Calculated properties

ordered Hf0.5Ti0.5O2 (I-4m2) (under biaxial strain of -1.2% in the (001) plane) was studied in PBEsol, where its volume equals 12 Å³/atom.
Within PBE+U, lithium hexafluoromanganate(IV) (P-31c) ((0001)-layered antiferromagnetic order) (remark: doubtful: it includes the strain energy of another functional's geometry) is found to have an energy relative to the ferromagnetic start of 0.85 meV per Mn atom.